{"compound": "Au2SnCuIn2", "space_group": "P-4m2", "method": "DFT-HSE06", "D(E) averaged from about 0.2 eV below to about 0.2 eV above E_F [states/eV per atom]": 0.336}
{"compound": "TaTi5", "space_group": "#189", "method": "DFT-r2SCAN", "D(E) averaged from about 0.2 eV below to about 0.2 eV above E_F [states/eV per atom]": 1.351}
{"compound": "FeGaSn", "space_group": "#216", "method": "PBEsol+SOC", "remark": "not the ground state; doubtful", "D(E) averaged from about 0.2 eV below to about 0.2 eV above E_F [states/eV per atom]": 0.954}
{"compound": "C15 Cr2Hf", "method": "DFT-HSE06", "D(E) averaged from about 0.2 eV below to about 0.2 eV above E_F [states/eV per atom]": 0.374}
{"compound": "Ti4CuC2Sb", "space_group": "P-6m2", "method": "vdW-DF-cx", "D(E) averaged from about 0.2 eV below to about 0.2 eV above E_F [states/eV per atom]": 0.728}
{"compound": "S6SnTaZr", "space_group": "#156", "system": "at 3 GPa", "method": "r2SCAN+rVV10", "D(E) averaged from about 0.2 eV below to about 0.2 eV above E_F [states/eV per atom]": 0.269}
{"compound": "Co4Zn", "space_group": "#87", "method": "DFT (LDA)", "D(E) averaged from about 0.2 eV below to about 0.2 eV above E_F [states/eV per atom]": 1.309, "spin polarization near E_F [%]": -66.95, "largest local magnetic moment (spin contribution) [μB]": 1.441}
{"compound": "MoSSe3Sn", "space_group": "#156", "system": "at 1.5 GPa", "method": "TM", "D(E) averaged from about 0.2 eV below to about 0.2 eV above E_F [states/eV per atom]": 0.278}
{"compound": "CuAl4", "space_group": "P-6m2", "method": "DFT-HSE06", "D(E) averaged from about 0.2 eV below to about 0.2 eV above E_F [states/eV per atom]": 0.333}
{"compound": "RuW2", "space_group": "#65", "method": "AM05", "D(E) averaged from about 0.2 eV below to about 0.2 eV above E_F [states/eV per atom]": 0.807}
{"compound": "LuO4W", "space_group": "#65", "method": "DFT-PBEsol", "D(E) averaged from about 0.2 eV below to about 0.2 eV above E_F [states/eV per atom]": 0.469, "Hill shear modulus [GPa]": 75.83, "Young's modulus (Voigt–Reuss–Hill average) [GPa]": 202.1, "VRH Poisson's ratio": 0.333, "speed of sound (longitudinal, polycrystalline) [km s⁻¹]": 5.668, "shear sound speed (polycrystalline) [km s⁻¹]": 2.839}
{"compound": "Al3CuLa", "space_group": "#107", "system": "on the lattice of LaAuAl3", "method": "r2SCAN+rVV10", "D(E) averaged from about 0.2 eV below to about 0.2 eV above E_F [states/eV per atom]": 0.277}
{"compound": "PdSi2", "space_group": "#225", "method": "DFT (LDA)", "D(E) averaged from about 0.2 eV below to about 0.2 eV above E_F [states/eV per atom]": 0.302, "average electron speed at the Fermi level [10⁵ m/s]": 7.731}
{"compound": "LaPd2Sb2Sr", "space_group": "#164", "method": "DFT-HSE06", "D(E) averaged from about 0.2 eV below to about 0.2 eV above E_F [states/eV per atom]": 0.248}
{"compound": "Ir5RhSi4", "space_group": "#12", "system": "+3.6% biaxial strain in the (001) plane", "method": "optB88-vdW", "D(E) averaged from about 0.2 eV below to about 0.2 eV above E_F [states/eV per atom]": 0.242}
{"compound": "CuFPSr", "space_group": "#129", "method": "DFT-PBEsol", "D(E) averaged from about 0.2 eV below to about 0.2 eV above E_F [states/eV per atom]": 0.337, "Hill shear modulus [GPa]": 39.66, "Young's modulus (Voigt–Reuss–Hill average) [GPa]": 101.1, "C11 [GPa]": 147.6, "C12 [GPa]": 32.78, "C13 [GPa]": 55.70}
{"compound": "lonsdaleite-type Sn", "system": "-0.5% biaxial strain in the (0001) plane", "method": "DFT-HSE06", "D(E) averaged from about 0.2 eV below to about 0.2 eV above E_F [states/eV per atom]": 0.011, "energy relative to the unstrained structure [meV per atom]": 0.586, "average of the two in-plane principal stresses (tension taken as positive) [GPa]": -0.524}
{"compound": "ordered Si0.5Ge0.1Sn0.4", "space_group": "#160", "system": "at 1 GPa", "method": "optB86b-vdW", "D(E) averaged from about 0.2 eV below to about 0.2 eV above E_F [states/eV per atom]": 0.028}
{"compound": "Ni3In2Se2", "space_group": "R-3m", "system": "-2.25% biaxial strain in the (11-20) plane", "method": "DFT-r2SCAN", "D(E) averaged from about 0.2 eV below to about 0.2 eV above E_F [states/eV per atom]": 0.481, "energy relative to the unstrained structure [meV per atom]": 7.680, "average of the two in-plane principal stresses (tension taken as positive) [GPa]": -3.301}
{"compound": "CsS2V", "space_group": "#15", "system": "-2% uniaxial strain along [010]", "method": "DFT-PBEsol", "D(E) averaged from about 0.2 eV below to about 0.2 eV above E_F [states/eV per atom]": 0.579, "spin polarization near E_F [%]": -48.61, "largest local magnetic moment (spin contribution) [μB]": 0.334, "energy relative to the unstrained structure [meV per atom]": 0.709, "stress along the uniaxial loading direction (positive for tension) [GPa]": -0.391}
{"compound": "AuSn2Sb", "space_group": "R-3m", "system": "+2% biaxial strain in the (0001) plane", "method": "DFT-PBEsol", "D(E) averaged from about 0.2 eV below to about 0.2 eV above E_F [states/eV per atom]": 0.463, "average electron speed at the Fermi level [10⁵ m/s]": 9.287, "energy relative to the unstrained structure [meV per atom]": 1.468, "average of the two in-plane principal stresses (tension taken as positive) [GPa]": 0.679}
{"compound": "VWSe3Te", "space_group": "P3m1", "method": "DFT (LDA)", "D(E) averaged from about 0.2 eV below to about 0.2 eV above E_F [states/eV per atom]": 0.444, "spin polarization near E_F [%]": 0.85, "largest local magnetic moment (spin contribution) [μB]": 0.587}
{"compound": "Ni2V3", "space_group": "#139", "system": "+2% uniaxial strain along [001], other dimensions held", "method": "r2SCAN+rVV10", "D(E) averaged from about 0.2 eV below to about 0.2 eV above E_F [states/eV per atom]": 0.860, "energy relative to the unstrained structure [meV per atom]": 5.736, "stress along the uniaxial loading direction (positive for tension) [GPa]": 7.528}
{"compound": "A15 RhV3", "method": "DFT (LDA)", "remark": "doubtful: the average over energy may be far from the value at the Fermi level itself, and can even change the other way", "D(E) averaged from about 0.2 eV below to about 0.2 eV above E_F [states/eV per atom]": 0.783}